According to HSE, S_{O}-Sr_{Hf} in monoclinic hafnium(IV) oxide (space group No. 14) (ground-state structure at each charge state q) (remark: not checked against measurements) has a relaxation volume (charge -2, Fermi level at the valence band top) of 16.6 Å³, a relaxation volume (charge -2, Fermi level at the conduction band bottom) of 16.5 Å³, a slope of the formation energy with tensile biaxial strain in the (001) plane (charge -2, Fermi level at the valence band top) of -583 meV/% and a slope of the formation energy with tensile strain under uniaxial stress along [100] (charge -2, Fermi level at the valence band top) of -156 meV/%.

At the HSE level, Mg_{Al}-Va_{Al} in alpha-aluminum(III) oxide (ground-state structure at each charge state q) (remark: the pair may not be bound; not checked against measurements) shows a relaxation volume (charge -2, Fermi level at the valence band top) of 10.1 Å³ and a relaxation volume (charge -2, Fermi level at the conduction band bottom) of -6.3 Å³.